DFT results

HSE06@PBE run on Zn₆SSe₂Te₃ [Pm], biaxially strained by -1.5% in the (001) plane finished: theoretical Eg (direct) = 1.852 eV
PBEsol run on ScB₄N₅ [Imm2] (remark: doubtful: the gap is so narrow that the bands may be crossed or inverted) finished: theoretical Eg (direct) = 0.097 eV